Simulation summary

* a-HfO2 with a surface OH coverage of 6.7 per nm², reaction O-H* + InMe3 → O-InMe2* + CH4 (InMe3 = trimethylindium) at a full inhibitor layer of (dimethylamino)trimethylsilane (bound by SiMe3(NMe2) + H* → SiC3H9* + C2H7N; 2.5 per nm²), less one molecule per cell,, 10 Pa gas pressure, 1.19 nm² cell: transition-state theory on ωB97M-V//r²SCAN+rVV10 (remark: not checked against measurements; one patch of a glass that a learned potential made; with estimated vibrations) Ea(from adsorbed state, 250 °C) in the Arrhenius rate law 1.05 eV, log10 of the rate constant from the adsorbed state in s⁻¹ at 250 °C 3.0, log10 kr (reverse reaction, kr in s⁻¹) at 250 °C 3.2, base-10 logarithm of the reactive sticking coefficient, 250 °C -4.4
* bare Ru(0001), reaction HfCp2Me2 → C12H15Hf* + H* (by C-H scission; HfCp2Me2 = bis(cyclopentadienyl)dimethylhafnium) at a full inhibitor layer of butanal (bound by butanal → C4H7O* + ½ H2; 3.8 per nm²), less one molecule per cell,, 1.57 nm² cell, gas at 10 Pa: transition-state theory on optB88-vdW//r²SCAN+rVV10 (remark: not checked against measurements; an unconfirmed saddle; with estimated vibrations) Ea(from adsorbed state, 250 °C) in the Arrhenius rate law 0.20 eV, log10 of the rate constant from the adsorbed state in s⁻¹ at 250 °C 8.6, log10 kr (reverse reaction, kr in s⁻¹) at 250 °C 7.5, base-10 logarithm of the reactive sticking coefficient, 250 °C -0.3
* native-oxide model for ruthenium consisting of a disordered RuO2 layer on Ru(0001) with 3.8 OH per square nanometre, reaction hexyne → C6H10* (in which the surface's O-H bond parts; hexyne = 3-hexyne), 10 Pa gas pressure, 1.57 nm² cell: transition-state theory on optB88-vdW//r²SCAN+rVV10 (remark: r2SCAN+rVV10 missed its lab check on sticking probabilities; its electronic state is in doubt; one patch of a glass that a learned potential made; the saddle covers only part of the step) Ea(from adsorbed state, 250 °C) in the Arrhenius rate law 0.83 eV, log10 of the rate constant from the adsorbed state in s⁻¹ at 250 °C 5.8, log10 kr (reverse reaction, kr in s⁻¹) at 250 °C -11.5, base-10 logarithm of the reactive sticking coefficient, 250 °C -2.1
* amorphous Al2O3 with 7.2 OH per nm², carrying the product of O-H* + Ru(acac)2(CO)2 → O-Ru(acac)(CO)2* + Hacac, reaction Ru(acac)(CO)2* + H2 → RuH(CO)2* + Hacac, 10 Pa gas pressure, 2.22 nm² cell: transition-state theory on ωB97M-V//r²SCAN+rVV10 (remark: not checked against measurements; one patch of a glass that a learned potential made; the slab has a lower form) Ea(from adsorbed state, 250 °C) in the Arrhenius rate law 1.07 eV, log10 of the rate constant from the adsorbed state in s⁻¹ at 250 °C 2.5, log10 kr (reverse reaction, kr in s⁻¹) at 250 °C 5.0, −kB d ln k_des/d(1/T) of the gaseous product at 250 °C 1.01 eV, 250 °C desorption rate constant of the gaseous product, as log10(k/s⁻¹) 8.7, base-10 logarithm of the reactive sticking coefficient, 250 °C -5.3